[r2SCAN] Sr₄Cu₄BiSb₃ (Imm2): atomic volume = 26.5 A^3/atom
[WC] ScU₃Co₆Ge₂ (P3m1): average DOS within approximately ±0.4 eV of the Fermi level = 1.363 states/eV per atom, maximum local spin moment = 0.000 μB
[mBEEF] CoPd₃ (100) surface (I4/mmm), slab thickness = 7.6 Å: workfunction = 4.87 eV
[r2SCAN] Ba₃In₂BiSb₃ (Cm): formation enthalpy = -0.90 eV per atom
[HSE06] Y2BiTe (R-3m), (11-20) surface, 4.4 Å film (remark: doubtful: it includes the strain energy of another functional's geometry): specific surface energy = 0.76 J/m²
[PET-OMat-S (machine-learned potential)] In₂GaAs₂Sb (P-3m1): atomic volume = 23.9 A^3/atom
[PBEsol+DMFT] Sc₃FeGa₃Sn₂ (P-62m), neutral Fe on the Sn site (Fe_{Sn}), 27 atoms per supercell: largest long-lived d-shell local moment in the paramagnetic state = 0.992 μB, max. d-shell μ_inst = 1.951 μB
[MACE-MPA-0 (machine-learned potential)] ordered YTe₀.₅S₀.₅ (11-20) surface (R3m), slab thickness = 7.9 Å: specific surface energy = 0.83 J/m²
[PBEsol+SOC] MgCeNi₄ (F-43m) (remark: doubtful: the moment doesn't fit the electron count, so bands are partly filled on this k-mesh): maximum local spin moment = 0.051 μB, maximum magnitude of the site-projected orbital moment = 0.016 μB
[LDA] Zn₈AgSe₉ (Cm), intermediate pair configuration: calculated width of the largest electronic gap close to E_F = 0.876 eV, calculated occupied-unoccupied gap = 0.000 eV
[PET-OMat-S (machine-learned potential)] CuAl2-type iron digermanide, Cr incorporated on the Fe sublattice (Cr_{Fe}), 1 out of 8: energy of substitution = 0.45 eV
[r2SCAN] Cd5Hg3Te8 (P-4), Zn substituting for Cd (site 2 of 4), 1 in 10: unit-cell parameter a = 6.538 Å, lattice constant c = 13.06 Å, ⟨d_NN⟩ (dopant site, 4-fold coordination) = 2.677 Å, lattice volume change on a per-atom basis = -1.297 %
[OFR2] Zr3TiN4 (Cmmm): average DOS within approximately ±0.4 eV of the Fermi level = 0.378 states/eV per atom
[PBEsol] Cs₂KIrH₆ (Fm-3m), neutral vacancy on the Cs sublattice (V_{Cs}), 40-atom simulation cell, with respect to the elemental phases: formation enthalpy = 2.93 eV
[HSE06] Al2BNP2 (Cm): calculated E_gap = 0.97 eV
[PBEsol] Ca₂Zr₃O₈ (C2/m): formation enthalpy = -3.38 eV per atom
[mTASK] Sr5Au4Ge (P4/mmm), (101) surface, 11.0 Å film: workfunction = 2.55 eV
[PET-MAD-S 1.6 (machine-learned potential)] Nb₃Ga₂C (P4₁32): formation enthalpy = -0.50 eV per atom
[r2SCAN] Pd₅InSe (P4/mmm), Br incorporated on the Se sublattice (Br_{Se}), 1 out of 4: average DOS within approximately ±0.4 eV of the Fermi level = 0.424 states/eV per atom
[HSE06] Zr₄PN₂ (Cmcm), C incorporated on the N sublattice (C_{N}), 1 out of 8 (remark: doubtful: the cell isn't fully relaxed): energy of substitution = 1.30 eV
[rMS-RPBEl] Y₃Se₂ (R-3c): average DOS within approximately ±0.2 eV of the Fermi level = 0.778 states/eV per atom
[HSE06] NaLiTe (Pnma), (010) surface, 9.1 Å film: EA = 2.22 eV
[r2SCAN] LaCrF₆ (Fm-3m), neutral Cu at an interstitial site (Cuᵢ), 32 atoms per supercell (remark: doubtful: two programs disagree under PBEsol): total magnetic moment per cell = 13 μB
[HSE06] VMoRu (P4/nmm), Cr incorporated on the vanadium sublattice (Cr_{V}), 1 out of 8: average DOS within approximately ±0.4 eV of the Fermi level = 0.510 states/eV per atom